DFT results

## Ge2Si3 (space group C2/m)
RPBE results
remark: doubtful: it includes the strain energy of another functional's geometry
E_f: 0.05 eV/atom

## ScGe2SbS5 (space group P3m1)
LDA results
hole effective mass m_h* harmonically averaged over directions: 0.573 mₑ

## orthorhombic CrSBr (space group Pmmn), 2D sheet, 1 layer
rSCAN results
maximum spin magnetic moment on a single atom: 3.043 μ_B

## hexagonal indium gallium aluminum oxide (In₂GaAlO₆) (space group P6̄m2), neutral native oxygen interstitial (Oᵢ), 30-atom cell
HSE06@PBE results
calculated largest E_g near the Fermi energy: 3.707 eV
calculated energy gap between occupied and unoccupied states: 3.707 eV

## orthorhombic platinum nickel silicide (PtNiSi₂) (space group Pmc2₁)
PBEsol results
remark: doubtful: it includes the strain energy of another functional's geometry
E_f: -0.66 eV/atom

## GeSiN2O (space group P21), S substituting for N (next to 1 Ge and 2 Si), 8.33% S
PBE results
total spin magnetic moment of the cell: 1 μ_B
maximum spin magnetic moment on a single atom: 0.678 μ_B

## rhombohedral potassium copper niobium oxide (KCuNb₂O₆) (space group R32)
r2SCAN results
remark: doubtful: the cell and its end members may not have kept one structure
enthalpy of mixing ΔH_mix from the R3̄c end members CuNbO₃ and KNbO₃: 73.11 meV per atom

## orthorhombic MnP (001) (space group Pnma), 11.7 Å film
LDA results
remark: doubtful: it includes the strain energy of another functional's geometry
surface formation energy: 2.48 J/m^2

## rhombohedral SbI₃, 2D sheet, 1 layer
HSE06@PBE results
calculated energy gap: 2.82 eV
measured: bulk SbI3 (R-3): band gap 2.3 eV

## orthorhombic scandium aluminum arsenide (Sc₂AlAs₃) (space group Immm), (001) facet, 17.2 Å film
PBE results
density of electronic states g(E) within roughly 0.2 eV on either side of the Fermi level: 0.175 states/eV per atom

## orthorhombic magnesium zinc oxide (Mg₂Zn₃O₅) (space group Imm2)
HSE06@PBE results
calculated largest E_g near the Fermi energy: 3.216 eV
calculated energy gap between occupied and unoccupied states: 3.216 eV
measured: Zn0.6Mg0.4O (alloy, wurtzite, P63mc): optical gap 4.35 eV (film, 298 K, direct-gap plot, excitonic edge, barrier layer, optical transmittance)

## TaCo2Al (space group P4/mmm), (110) surface, 3.9 Å film
PBE results
electron work function: 4.00 eV

## monoclinic barium tin sulfide (BaSnS₂) (space group P2₁/c)
AM05 results
remark: doubtful: it includes the strain energy of another functional's geometry
E_f: -1.37 eV/atom

## monoclinic Ge₃SiO₈ (space group C2/m), gallium-for-silicon substitution (Ga_Si), 1 in 4
PBE results
remark: doubtful: it includes the strain energy of another functional's geometry
energy of substitution: 3.87 eV

## monoclinic As₄S₃Se₃ (space group Cm)
MACE-MPA-0+D3(BJ) (machine-learned potential) results
mean atomic volume: 23.2 Å³ per atom

## RuPt (space group P-6m2), (11-20) surface, 8.2 Å film
r²SCAN+rVV10 results
density of electronic states g(E) within roughly 0.2 eV on either side of the Fermi level: 1.360 states/eV per atom

## Ga4N3P (space group P3m1), Mg substituting for Ga (site 2 of 4), 1 in 16
r2SCAN results
unit cell dimension a: 3.326 angstrom
lattice constant c: 11.19 angstrom
average nearest-neighbor distance at the 3-coordinate dopant site: 2.056 angstrom
per-atom volume change ΔV/V_0: 0.251 %

## rhombohedral PbHfNP (space group R3m), 2D sheet, 3 layers
PBE+D3(BJ) results
density of electronic states g(E) within roughly 0.2 eV on either side of the Fermi level: 0.397 states/eV per atom

## TaWS2Se2 (space group P-6m2), As substituting for S, 12.5% As
PBE+D3(BJ) results
unit cell dimension a: 3.295 angstrom
lattice constant c: 12.34 angstrom
average nearest-neighbor distance at the 3-coordinate dopant site: 2.597 angstrom
per-atom volume change ΔV/V_0: 0.321 %

## Pt3PdGeSi3 (space group Pm), Al substituting for Si (next to 1 Pd, 5 Pt and 2 Si), 1 in 12
SevenNet-0 (machine-learned potential) results
energy of substitution: -0.84 eV

## rhombohedral CrCl₃ (space group R3̄), neutral vacancy on the chromium sublattice (V_Cr), 32-atom cell
r²SCAN+rVV10 results
total spin magnetic moment of the cell: 18 μ_B
maximum spin magnetic moment on a single atom: 2.941 μ_B

## monoclinic zirconium titanium nitride (ZrTiN₂) (space group C2/m), (010) facet, 9.3 Å film
PBEsol results
mean nearest-neighbour distance: 2.077 angstrom
slab thickness between the outermost nuclei: 7.666 angstrom
shortest interatomic distance: 1.975 angstrom

## orthorhombic GaAlAsP (space group I2₁2₁2₁)
PBE results
highest zone-center phonon frequency of the computed cell: 417.5 1/cm
enthalpy of mixing ΔH_mix from the P4̄m2 end members GaAlP₂ and GaAlAs₂: 4.817 meV per atom

## NaScZn4N4 (space group P2/m)
r²SCAN+D3(BJ) results
E_f: -0.49 eV/atom